At the r2SCAN on r2SCAN+rVV10 geometries level, a surface Ta atom (bonded to 5 N, and to Ge of the adsorbate; 0.6 Å below the adsorbate-free surface's top heavy atom) beside reacted GeCl4 (split into Cl2Ge (on Ta) and 2 × Cl (on Ta)) on bare cubic TaN(100), distorted (coverage 0.65 per nm²) (remark: the thin slab distorts; the surface is metastable, as it has a lower form; other products may be lower) shows a Bader charge on Ta in the ground state of 1.72 e and a Bader charge of Ta with the core hole (hole charge included) of 1.18 e.